Co2VTe3 in P21/m by r2SCAN+rVV10 → heat of formation -0.2 eV atom⁻¹